Simulation summary

| Formula | Space group | Functional | V/N [Å³/atom] |
|---|---|---|---|
| YSi | P2₁/m | LDA | 21 |
| Cu2CdSiTe3Se | Cm | MACE-MPA-0 (machine-learned potential) | 28 |